First-principles data

Compound  Case  Theory  Remark  log₁₀[k(200 °C)/s⁻¹]  log₁₀[k(300 °C)/s⁻¹]  log₁₀[k(400 °C)/s⁻¹]
inward diffusion of O at the Pd(111) surface  the most weakly bound atom of an adsorbed layer of 10.1 O atoms/nm² (6 per cell), with the others left on the surface, from its most stable site on the surface to that up to 2.15 Å deep  rev-vdW-DF2 + harmonic transition-state theory  not checked against measurements; the highest saddle may be that of a move along the surface; rough, as the saddle is mainly a motion of other atoms; the saddle leads to a state with another adatom moved  5.0  6.5  7.4
inward diffusion of F at the Si/Ti-terminated C54-TiSi2(131) surface  axes a < b < c, the most weakly bound atom of an adsorbed layer of 5.4 F atoms/nm² (4 per cell), with the others left on the surface, from its most stable site on the surface to that up to 2.15 Å deep  BEEF-vdW + harmonic transition-state theory on rescaled rev-vdW-DF2 geometries and vibrations  not checked against measurements; the saddle leads to a state with a displaced host atom  -15.7  -10.8  -7.3